Computed values

* amorphous InGaZnO4 of low density (4.75 g/cm³), O atom (bonded to 3 In and 1 Ga; 3.66 Å from the defect) at an O vacancy holding one H (charge -1; as H on metal; the missing O was bonded to 1 In, 1 Ga and 1 Zn; nearest metals Zn at 1.6 Å, Ga at 2.0 Å, In at 2.5 Å, Ga at 3.2 Å and Zn at 3.7 Å): HSE06 on r2SCAN geometries (remark: such values missed their lab check; a learned potential made the glass; metals trap two of the electrons, and in HSE06 such forms are almost never as stable as charge +1; the sign means little, as η is near 1) C_Q(¹⁷O) 2.69 MHz